DFT results

Compound  Space group  System  Functional  Remark  Result
ordered Sr0.5Ca0.5ZnSi  P-3m1, trigonal  -  HSE06  -  N(E) within ~0.2 eV of E_F 0.123 states/eV per atom
MnFeAu4Pd3  Cm, monoclinic  -  HSE03  -  N(E) within ~0.4 eV of E_F 0.315 states/eV per atom; electron spin polarization in an energy window around E_F -16.11 %; maximum local spin moment 4.530 Bohr magnetons; Mn2Au4Pd3–Fe2Au4Pd3 mixing energy (C2/m endmembers as reference) 0.277 meV/atom
TiMo5Pt2  P-4m2, tetragonal  neutral Ti monovacancy, 32-atom cell, chemical potentials of the pure elements  r2SCAN  -  E_form 3.36 eV
Ni4Cu3Al7  Amm2, orthorhombic  Cd on the Cu site (site 2 of 3), 8.33% Cd doping  r2SCAN  -  N(E) within ~0.4 eV of E_F 0.270 states/eV per atom
(010)-oriented W2NiB2 surface  Immm, orthorhombic  9.1 Å thick film  HSE06  doubtful: it includes the strain energy of another functional's geometry  γ_surf 3.42 J/m²
Ti2NiAl3  P63/mmc  (10-10) surface, 13.2 Å film  r2SCAN  -  calculated E_g 0.00 eV
(11-20)-oriented NaCd4As3 surface  R-3m, rhombohedral  6.7 Å thick film  PBEsol  -  γ_surf 0.54 J/m²
NbVSb4  Cm  (010) surface, 3.6 Å film  PBEsol  -  γ_surf 1.16 J/m²
(11-20)-oriented IrCo2NiGa4 surface  R-3m, rhombohedral  10.3 Å thick film  PBEsol  -  calculated E_g 0.00 eV
UCdO4  R-3m, rhombohedral  Ag on the Cd site, site fraction 1/4  PET-OMat-S (machine-learned potential)  -  energy of substitution 2.55 eV
V4C3  Cmmm  neutral V vacancy (4-fold site), 28-atom cell  LDA  -  N(E) within ~0.4 eV of E_F 0.595 states/eV per atom
paramontroseite VO2  -  Na on the vanadium site, site fraction 1/8  HSE06  doubtful: it includes the strain energy of another functional's geometry  energy of substitution 3.68 eV
Ti5Mn4Co  P4/mmm  -  SevenNet-l3i5 (machine-learned potential)  -  formation energy -0.42 eV/atom
Ni3AuSn6  R-3m, rhombohedral  -  HSE06  doubtful: it includes the strain energy of another functional's geometry  formation energy -0.21 eV/atom
HgZn2Te3  Cc, monoclinic  -  PBEsol+D3(BJ)  -  electron band mass 0.04 m₀
Hf3Zr2TaN6  P3m1, trigonal  C on the N site (site 5 of 6), site fraction 1/24  r2SCAN  -  a-axis lattice constant 3.130 angstrom; lattice parameter c 16.39 angstrom; average distance from the dopant site to its 6 nearest neighbors 2.254 angstrom; lattice volume change on a per-atom basis 0.226 %